PBEsol ΔSCF on r2SCAN+rVV10 geometries gives a C atom (in C6H17HfN3; bonded to 2 H, N and Hf) of the adsorbed product of the step O-Hf(NMe2)3* + O → O-Hf(NMe2)2(NMeCH2)* + OH (earlier: Hf(NMe2)4 binds at O-H and loses NMe2 as HNMe2) on surface-hydroxylated m-HfO2(-111) (2.3 OH_t and 2.3 OH_br per nm²) (coverage 0.76 per nm²) (remark: not checked against measurements; the product may have lower forms; less sure, as electrons probably drifted into a level that the hole pulls down; about the mean of a spin-split line) a C 1s CLS referenced to C bonded to 3 H and N in free Hf(NMe2)4, average of 8 like atoms of -1.33 eV.
HSE06 ΔSCF on r2SCAN+rVV10 geometries predicts that a C atom (in C5H2F6O2; bonded to O and 2 C) of reacted hexafluoroacetylacetone (enol) (inserted into a surface Ge-Si bond) on Si0.5Ge0.5(100), with OH on each dimer's Si and H on its Ge, on alternate sides of the row (coverage 0.82 per nm²) (remark: not checked against measurements; one random arrangement of the alloy; other products may be lower; less sure, as electrons probably drifted into a level that the hole pulls down) has a C 1s BE shift from the C site in an isolated Hhfac molecule coordinated to O and 2 C (adjacent non-hydrogen atoms at 1.31, 1.36 and 1.52 Å) of -3.30 eV.
r2SCAN ΔSCF on r2SCAN+rVV10 geometries predicts that a C atom (in C9H24HfN3; bonded to 2 H, N and C; one of 3 alike) of the adsorbed product of the step O-H* + Hf(NEtMe)4 → O-Hf(NEtMe)3* + HNEtMe on α-Al2O3(0001) after hydroxylation, with 5.1 OH/nm² in terminal and 5.1 OH/nm² in bridging positions (coverage 0.73 per nm²) (remark: not checked against measurements; the product may have lower forms) has a C 1s binding energy shift relative to C bonded to 2 H, N and C in gas-phase Hf(NEtMe)4 of -0.39 eV, a C 1s initial-state shift vs. C bonded to 2 H, N and C in gas-phase Hf(NEtMe)4 of 0.16 eV and a final-state (screening) contribution to the C 1s core-level shift relative to C bonded to 2 H, N and C in gaseous Hf(NEtMe)4 of -0.55 eV.
HSE06 ΔSCF on r2SCAN+rVV10 geometries gives a C atom (in C12H10Co2O6; bonded to 3 C and Co) of reacted dicobalt hexacarbonyl tert-butylacetylene (rearranged) on hydroxylated monoclinic ZrO2 (-111) facet with 4.5 μ-OH groups per nm² (coverage 0.75 per nm²) (remark: not checked against measurements; other products may be lower) a core-level C 1s binding-energy shift (relative to C bonded to 2 C and 2 Co in gaseous CCTBA) of -0.47 eV.